TASK gives P vacancy near the pseudomorphic In0.5Ga0.5P/GaAs(001) interface (in the In0.5Ga0.5P, 6.3 Å away from interface 1, site bonded to 2 gallium and 2 indium atoms) (remark: one site in one model; the same calculation in HSE06 missed its lab check) an effective correlation energy U_eff at charge state 0 of 0.06 eV and an effective correlation energy U_eff at charge state -1 of 0.54 eV.
r2SCAN+rVV10 predicts that the reaction O-Zr(NEtMe)3* + H2S → O-Zr(NEtMe)2(SH)* + HNEtMe (co-reactant's ligand exchange; following O-H* + Zr(NEtMe)4 → O-Zr(NEtMe)3* + HNEtMe; the grafted Zr is bonded to one O and one OH of the surface) on low-cristobalite SiO2(101) carrying 4.9 single (Q³) SiOH groups per 100 Å² (in-plane supercell area of 1.63 nm²) has a zero-point correction to the activation barrier (from an intermediate) of -0.03 eV, a zero-point vibrational energy (ZPVE) correction to the transition state energy with respect to the isolated reactants of -0.03 eV, a ΔZPE of adsorption prior to reaction of 0.07 eV and a ΔZPE (separated reactants → separated products) of 0.16 eV.
TASK on r2SCAN geometries predicts that Zr-doped MgZnO2 (Pmc2₁), 6.25% Zr_Mg, 1.3×10²¹ cm⁻³ (ordered alloy, periodically repeated neutral dopants, lattice constants fixed at the undoped r2SCAN values, no SOC) (remark: not checked against measurements) has an rms electron–impurity matrix element times supercell volume at momentum transfer 0.74 Å⁻¹, 1.26 eV from the band edge of 57 eV Å³.
rev-vdW-DF2 predicts that SiH3SiH2 adsorbed on Si-terminated Mo3Si(110) precovered with 14.8 F per nm² (1.35 nm² cell) (remark: the surface itself rearranges; the layer rearranges into a higher form than its reference, and a lower one may exist; the layer has a lower arrangement that the search missed; may include a further rebuilding of the surface) has a minimum Si-Si bond length between adsorbate and surface of 2.30 angstrom, a nearest surface Mo distance from adsorbate Si of 2.76 angstrom, a nearest surface Mo distance from adsorbate H of 1.92 angstrom, a longest intra-adsorbate Si-H bond length of 1.57 angstrom and an intramolecular Si–Si bond length of the adsorbed species of 2.36 angstrom.
HSE06 hybrid DFT predicts that interstitial H near the Si(001)/SiO2 interface (depth 0.5 Å in Si (interface 1), bonded to 1 O in charge state +1 and to 1 Si in charge state -1) (remark: one site in one model; its depth differs with its charge; this method missed its lab check) has an effective correlation energy U_eff at charge state 0 of 0.18 eV.
r2SCAN+rVV10 gives an orthorhombic (Pca2_1) Hf0.5Zr0.5O2(111) ferroelectric capacitor with Ru(0001) electrodes at zero bias (6 cation planes thick, ordered alloy, hcp Ru strained to the oxide's in-plane lattice, abrupt single-domain model, P relative to fluorite (cubic), top Ru electrode with its interface plane replaced by Pt, P toward the top interface) (remark: the same calculation in HSE06 missed its lab check) a Schottky barrier for electrons ΦBn (P away from the contact) of 1.83 eV, a φBn at the interface where P points from the film into the electrode of 2.11 eV, a hole barrier height for polarization directed away from the interface of 2.76 eV and a p-type Schottky barrier with polarisation pointing towards the interface of 2.49 eV.
BEEF-vdW on rev-vdW-DF2 geometries predicts that an ordered monolayer of the amine C12H27N (R-NH2 → RNH2*, R = dodecyl) on bare Pt(111) (4.28 molecules per nm², 2 per cell) (remark: this kind of calculation missed its lab check; such changes were mostly too negative) has a work function shift relative to the uncoated surface of -3.35 eV.
r2SCAN+rVV10 predicts that the band of the wag of NH2 bonded to Hf and Si (the lower in wavenumber of 2 such; one mode per cell) at the reacting site after the step N-HfCl2(NH2)* + NH3 → N-HfCl(NH2)2* + HCl (earlier: HfCl4 binds at N-H and loses Cl as HCl, then NH3 replaces the grafted group's Cl with NH2, releasing HCl) on (0001) face of beta-Si3N4 carrying 6.0 NH2 sites and 6.0 NH sites per nm² (in-plane cell area of 1.5 nm²) (remark: not checked against measurements; the product may have lower forms) has a per-cell infrared absorption intensity for light polarized normal to the surface of 26 km/mol.